Crystal  System  Theory  Remark  Core-level Ge 3d5/2 binding energy (from the vacuum level, calibrated to one measured line) [eV]  Core-level Ge 3d5/2 binding-energy shift (relative to the substrate's own line) [eV]
pristine p(2×2)-reconstructed Ge(100) with buckled dimers  surface Ge atom (bonded to 3 Ge; 0.8 Å below the surface's top heavy atom; one of 4 alike)  HSE06 ΔSCF on r2SCAN+rVV10 geometries  a 3p hole stands in for the 3d one; less sure, as electrons probably drifted into a level that the hole pulls down  34.02  0.19